{"formula": "LaYGeSe(11-20) slab", "sg": "R3m", "case": "d_slab = 8.4 Å", "xc": "r2SCAN+SOC", "remark": "doubtful: it includes the strain energy of another functional's geometry", "surface energy [J/m^2]": 1.16}
{"formula": "Ag-In compound Ag7In6", "sg": "R-3m", "case": "(10-11)-oriented surface, d_slab = 14.4 Å", "xc": "r²SCAN", "surface energy [J/m^2]": 0.56}
{"formula": "Nb-W-Mo compound Nb2WMo4", "sg": "Fmm2", "case": "(100)-oriented surface, d_slab = 7.9 Å", "xc": "PBEsol", "surface energy [J/m^2]": 3.48}
{"formula": "PtCu2Al", "sg": "C2/m", "case": "(010) surface, 5.5 Å film", "xc": "r²SCAN", "surface energy [J/m^2]": 1.86}
{"formula": "Mg-Pd-Ga compound Mg3Pd3Ga2", "sg": "Cmcm", "case": "(001)-oriented surface, d_slab = 19.6 Å", "xc": "r²SCAN", "surface energy [J/m^2]": 1.07}
{"formula": "Pd3Se", "sg": "Cmcm", "case": "(110) surface, 13.6 Å film", "xc": "PET-MAD-S 1.6 (machine-learned potential)", "surface energy [J/m^2]": 1.11}
{"formula": "Zr-Ag-Zn compound ZrAgZn2", "sg": "Fm-3m", "case": "(110)-oriented surface, d_slab = 4.5 Å", "xc": "PET-OMat-S (machine-learned potential)", "surface energy [J/m^2]": 1.08}
{"formula": "AgCu6", "sg": "Immm", "case": "(010) surface, 7.0 Å film", "xc": "r²SCAN", "surface energy [J/m^2]": 1.59}
{"formula": "tin mercury sulfide SnHgS2", "sg": "R-3m", "case": "(11-20)-oriented surface, d_slab = 3.6 Å", "xc": "PET-OMAD-S (machine-learned potential)", "surface energy [J/m^2]": 0.22}
{"formula": "barium platinum phosphide Ba4PtP", "sg": "C2/c", "case": "(001)-oriented surface, d_slab = 12.7 Å", "xc": "PET-OMAD-S (machine-learned potential)", "surface energy [J/m^2]": 0.22}
{"formula": "WMo9", "sg": "P4/mmm", "case": "(110) surface, 4.4 Å film", "xc": "r²SCAN", "surface energy [J/m^2]": 2.94}
{"formula": "niobium carbide Nb2C", "sg": "P-3m1", "case": "(10-10)-oriented surface, d_slab = 10.8 Å", "xc": "r²SCAN", "remark": "doubtful: it includes the strain energy of another functional's geometry", "surface energy [J/m^2]": 3.23}